Simulation summary

With HSE06-D3(BJ)//r²SCAN+rVV10, we obtain for a neutral In atom on Ga's site in clean (110) surface of GaSb (1.58 nm² slab cell) (remark: r2SCAN+rVV10 missed its lab check) an energy change on moving the atom from the sixth layer to the top layer of -0.17 eV, a segregation energy from the sixth atomic layer to the second atomic layer, negative if favourable of -0.08 eV, a segregation energy from the sixth atomic layer to the third atomic layer, negative if favourable of -0.01 eV and a ΔE_seg (L6 → L4), <0 favourable of 0.00 eV.

Calculations on a neutral O atom on Sb's site in clean (110) surface of GaSb (1.58 nm² slab cell) with RPBE//r²SCAN+rVV10 (remark: r2SCAN+rVV10 missed its lab check; includes a rearrangement of the surface; the dopant has lost some of that site's bonds) yield an energy change on moving the atom from the sixth layer to the top layer of -1.14 eV, a segregation energy from the sixth atomic layer to the second atomic layer, negative if favourable of -0.63 eV, a segregation energy from the sixth atomic layer to the third atomic layer, negative if favourable of 0.07 eV and a ΔE_seg (L6 → L4), <0 favourable of -0.10 eV.

Calculations on a neutral As atom on P's site in clean GaP(110) (1.25 nm² cell) with RPBE//r²SCAN+rVV10 (remark: r2SCAN+rVV10 missed its lab check) yield an energy change on moving the atom from the sixth layer to the top layer of -0.31 eV, a segregation energy from the sixth atomic layer to the second atomic layer, negative if favourable of -0.03 eV, a segregation energy from the sixth atomic layer to the third atomic layer, negative if favourable of -0.05 eV and a ΔE_seg (L6 → L4), <0 favourable of 0.00 eV.

With r²SCAN+rVV10, we obtain for a neutral Al atom on Ge's site in Cl-covered Ge(110) (1.36 nm² slab cell) (remark: this method missed its lab check; includes the strain of a crowded layer) an energy change on moving the atom from the sixth layer to the top layer of -0.78 eV, a segregation energy from the sixth atomic layer to the second atomic layer, negative if favourable of -0.05 eV, a segregation energy from the sixth atomic layer to the third atomic layer, negative if favourable of -0.09 eV and a ΔE_seg (L6 → L4), <0 favourable of -0.11 eV.

Calculations on a neutral Pb atom on Si's site in Cl-covered Si(110) (1.25 nm² slab cell) with r²SCAN+rVV10 (remark: this method missed its lab check; includes the strain of a crowded layer) yield an energy change on moving the atom from the sixth layer to the top layer of 0.28 eV, a segregation energy from the sixth atomic layer to the second atomic layer, negative if favourable of -0.10 eV, a segregation energy from the sixth atomic layer to the third atomic layer, negative if favourable of -0.07 eV and a ΔE_seg (L6 → L4), <0 favourable of -0.05 eV.

With RPBE//r²SCAN+rVV10, we obtain for a neutral As atom on N's site in clean (10-10) surface of AlN (1.23 nm² slab cell) (remark: r2SCAN+rVV10 missed its lab check) an energy change on moving the atom from the sixth layer to the top layer of -4.07 eV, a segregation energy from the sixth atomic layer to the second atomic layer, negative if favourable of -1.44 eV and a ΔE_seg (L6 → L4), <0 favourable of -0.12 eV.